* ZnNiIrNb [I-4m2]: GGA-PBEsol formation energy -0.4 eV per atom
* InGeSb [P6$_{3}$mc]: r²SCAN density of states within about 0.2 eV of the Fermi level 0.399 states/eV per atom